compound  method  result
fcc Au (100) grown on orthorhombic SrHfO3 (010)  r2SCAN+rVV10  d_min (film–substrate) 2.36 Å; interfacial dipole energy 1.23 eV
cubic TiW (110) [bcc (110)] grown on cubic ZnS (110)  r2SCAN+rVV10  d_min (film–substrate) 2.41 Å; interfacial dipole energy 0.459 eV
P-3m1 Ag2F(10-10) on P42/mnm SnO2(101), fit 3  r2SCAN+rVV10  d_min (film–substrate) 2.02 Å; interfacial dipole energy -0.783 eV
cubic YZn (100) grown on cubic ZnS (110), lattice match 2  r2SCAN+rVV10  d_min (film–substrate) 2.66 Å; interfacial dipole energy -1.12 eV
tetragonal Ti5Si4 (001) grown on cubic Rb2O (100)  r2SCAN+rVV10  d_min (film–substrate) 1.76 Å; interfacial dipole energy 4.07 eV
P213 CoSi(100) on Fm-3m MgO(100)  r2SCAN+rVV10  d_min (film–substrate) 1.80 Å; interfacial dipole energy 1.69 eV
CsCl-type TbZn (110) grown on hexagonal AlN (11-20)  r2SCAN+rVV10  d_min (film–substrate) 2.24 Å; interfacial dipole energy -0.215 eV
I4/mcm CuAl2(110) on P42/mnm TiO2(100)  r2SCAN+rVV10  d_min (film–substrate) 1.79 Å; interfacial dipole energy -0.962 eV
Im-3m Cr(100) on Pmn21 Ag3PS4(100)  r2SCAN+rVV10  d_min (film–substrate) 2.26 Å; interfacial dipole energy -1.25 eV
Im-3m Mo(100) on Fm-3m CaO(100)  r2SCAN+rVV10  d_min (film–substrate) 2.34 Å; interfacial dipole energy 3.00 eV
cubic ScPd3 (100) grown on brownmillerite Ba2In2O5 (100)  r2SCAN+rVV10  d_min (film–substrate) 1.87 Å; interfacial dipole energy 0.394 eV
Cmcm LaRh(010) on F-43m InAs(100), fit 2  r2SCAN+rVV10  d_min (film–substrate) 2.54 Å; interfacial dipole energy -1.40 eV
rock-salt LiF (100) grown on SiC (100) [F-43m]  r2SCAN+rVV10  d_min (film–substrate) 1.69 Å
cubic ThN (110) grown on hexagonal GaN (11-20), lattice match 3  r2SCAN+rVV10  d_min (film–substrate) 2.09 Å; interfacial dipole energy -1.18 eV
Fm-3m Co2FeAl(111) on F-43m BAs(111)A, fit 3  r2SCAN+rVV10  d_min (film–substrate) 2.16 Å; interfacial dipole energy 0.134 eV
cubic YH2 (111) grown on cubic SrS (100)  r2SCAN+rVV10  d_min (film–substrate) 2.49 Å; interfacial dipole energy 0.743 eV
fcc Au (100) grown on cubic SrSe (100)  r2SCAN+rVV10  d_min (film–substrate) 2.68 Å; interfacial dipole energy 1.85 eV
cubic Fe (100) grown on tetragonal BiOCl (001)  r2SCAN+rVV10  d_min (film–substrate) 2.68 Å; interfacial dipole energy -0.469 eV
P4/nmm PbBrF(001) on Fd-3m ZnGa2O4(100)  r2SCAN+rVV10  d_min (film–substrate) 2.45 Å; interfacial dipole energy -0.210 eV
P63/mmc Ti2AlC(0001) on P63/mmc Zr2N2S(0001)  r2SCAN+rVV10  d_min (film–substrate) 1.95 Å; interfacial dipole energy 0.659 eV
fcc Cu (100) grown on orthorhombic CaTiO3 (010)  r2SCAN+rVV10  d_min (film–substrate) 2.04 Å; interfacial dipole energy 0.477 eV
cubic TiW (110) [bcc (110)] grown on cubic GaN (110)  r2SCAN+rVV10  d_min (film–substrate) 2.17 Å; interfacial dipole energy 0.636 eV
fcc Pt (111) grown on rhombohedral ZnPdF6 (01-12)  r2SCAN+rVV10  d_min (film–substrate) 2.12 Å; interfacial dipole energy -2.06 eV
hexagonal BaAg5 (10-10) grown on cubic NaCl (100)  r2SCAN+rVV10  d_min (film–substrate) 2.83 Å; interfacial dipole energy 0.771 eV